{"formula": "GaAl4NP4", "sg": "Imm2, orthorhombic", "xc": "SCAN", "remark": "doubtful: it includes the strain energy of another functional's geometry", "excess enthalpy over a mechanical mixture of Imm2 Ga5NP4 and Imm2 Al5NP4 [meV/atom]": 19.54}